Calculated properties

Calculations on the etch step (*O)3SiF + CF2(g) → (*O)2SiF-CF2-*O (CF2 inserting into the Si-O back bond) on amorphous SiO<sub>2</sub> with an areal fluorine density of 4.1 atoms/nm² (at a site with one Si that starts bonded to F at 1.56, O at 1.61, O at 1.62 and O at 1.64 Å, whose 1.62 Å bond breaks, 1.45 nm² cell) with r2SCAN+rVV10 (remark: one patch of a glass that a learned potential made; one site of one small amorphous model; the surface is metastable, as it has a lower form; charges from the smooth valence density) yield a transition-state Bader charge q of the reacting silicon atom of 3.24 e, a transition-state Bader charge q of the reacting oxygen atom of -1.49 e and a transition-state Bader charge q of the reacting carbon atom of 1.22 e.

Calculations on the reaction O-H* + (O)2SiH2* → (O)3SiH* + H2 (later ligand exchange; following O-H* + SiH2Cl2 → O-SiH2Cl* + HCl and then O-H* + O-SiH2Cl* → (O)2SiH2* + HCl; the grafted Si is bonded to two O of the surface) on hydroxylated α-Al<sub>2</sub>O<sub>3</sub>(0001) (15.3 bridging OH nm⁻²) (1.37 nm² cell) with r2SCAN+rVV10 (remark: charges from the smooth valence density) yield a transition-state Bader charge of the reacting silicon atom of 3.00 e.